r2SCAN with HSE06 band edges run on SrAgAsO₄ [Cmcm], N on the O site, at (0, 0.25, 0.56), Wyckoff 8f finished: number of unpaired electrons in the +1 charge state = 2, number of unpaired electrons in the 0 charge state = 1, number of unpaired electrons in the -1 charge state = 0.00
r2SCAN with HSE06 band edges run on RbBiCr₄O₁₄ [P2₁/c], P on the Cr site, position 4e, fractional coordinates 0.23, 0.05, 0.63, with the crystal's decomposition phases as atomic reservoirs finished: formation energy (charge +2, Fermi level at VBM) = -0.35 eV, formation energy (charge 0, Fermi level at VBM) = 1.46 eV, formation energy (charge -1, Fermi level at VBM) = 2.77 eV
r²SCAN run on Li₂DyZrF₈ [I4̄] (remark: 4f levels left out) finished: energy above hull (E_hull) = 45 meV/atom, theoretical density = 5.02 g/cm3, total magnetic moment without the 4f contribution = 1 μB per formula unit
r²SCAN run on Y4AuAl12 [Im-3m], (110) surface, ending in half a plane of Al over 2 Al and Y2Al2 finished: work function Φ = 4.1 eV
r2SCAN+rVV10 run on SrSb₂F₁₂ [C2] finished: average volume per atom = 15 Å3/atom
r2SCAN+rVV10 run on KTl2ReBr8 [P2/m] finished: average volume per atom = 33 Å3/atom
r²SCAN run on (112̄1)-oriented hexagonal V₂N surface, terminated by half a layer of N over 3 V finished: work function Φ = 4.3 eV
r²SCAN run on MnAl6 [Cmcm], dilute Si solute (remark: it replaces Al; with a chemical potential of 0.0 eV for the replaced atom) finished: enthalpy of solution from the pure element = 0.30 eV
r²SCAN run on (110)-oriented betaII-Li₂ZnSiO₄ surface, terminated by Zn over O finished: specific surface energy = 0.8 J/m2
r²SCAN run on D019 YAl3 [P63/mmc], neutral Y vacancy, Y-rich finished: energy of formation = 3.4 eV
r2SCAN with HSE06 band edges run on La₃YO₆ [R3̄], Mg on the La site finished: zero-phonon transition energy for electron capture by the q = 0 defect = 4.24 eV, relaxation energy for electron capture in charge state 0 = 1.34 eV, mean phonon energy Eph for capture of an electron by the 0 charge state = 51 meV, lower-bound estimate of the Huang–Rhys parameter S for electron trapping in charge state 0 = 26.1, classical ΔEb for nonradiative electron capture at charge 0 = 1.56 eV, luminescence peak if a centre of charge 0 captures an electron radiatively = 2.89 eV
r2SCAN+rVV10 run on CrGeSe₃ [R3̄] finished: net magnetization = 0.31 T